{"formula": "Ti3Cu", "sg": "#221", "case": "vanadium substituting for Ti, 1 in 24", "xc": "PBEsol", "substitution energy [eV]": 0.13}
{"formula": "LaSc3Al8", "sg": "#8", "case": "Hf_Sc (next to 12 Al, 3 La and 1 Sc), 1 in 9", "xc": "r2SCAN", "substitution energy [eV]": 0.45}
{"formula": "Sr3Ga3Ge2TaO14", "sg": "#150", "case": "In_Ge, 1 in 4", "xc": "r2SCAN+rVV10", "substitution energy [eV]": 4.33}
{"formula": "In3Ga2AlAs6", "sg": "#1", "case": "Si_As (site 1 of 3), 1 in 18", "xc": "PBEsol", "substitution energy [eV]": 1.33}
{"formula": "AgZnGa", "sg": "P3m1", "case": "Al substituting for Ga, 1 in 9", "xc": "TM", "remark": "doubtful: it includes the strain energy of another functional's geometry", "substitution energy [eV]": 0.04}
{"formula": "Cs2BaCd2Te4", "sg": "#2", "case": "I_Te (3-fold site), 1 in 12", "xc": "TPSS", "remark": "doubtful: it includes the strain energy of another functional's geometry", "substitution energy [eV]": 0.59}
{"formula": "Cd2GeSiP4", "sg": "#82", "case": "Hg_Cd (site 2 of 2), 1 in 10", "xc": "HSE06", "substitution energy [eV]": 0.56}
{"formula": "Ta2MoAlN2", "sg": "#129", "case": "Zn_Al, 1 in 8", "xc": "MACE-MPA-0 (machine-learned potential)", "substitution energy [eV]": 0.54}
{"formula": "YSc2ZrSb2", "sg": "#107", "case": "W_Zr, 1 in 5", "xc": "PBEsol", "substitution energy [eV]": 3.25}
{"formula": "InAlAsSb", "sg": "R3m", "case": "Te substituting for Sb (next to 1 Al and 3 In), 1 in 8", "xc": "HSE06", "remark": "doubtful: it includes the strain energy of another functional's geometry", "substitution energy [eV]": 0.30}
{"formula": "diplatinum silicide", "sg": "#139", "case": "Ag_Pt, 1 in 16", "xc": "r2SCAN", "substitution energy [eV]": 1.83}
{"formula": "Hf4CN2", "sg": "#119", "case": "Cl_N (site 1 of 2), 1 in 10", "xc": "r2SCAN", "remark": "doubtful: two programs disagree under PBEsol", "substitution energy [eV]": 3.70}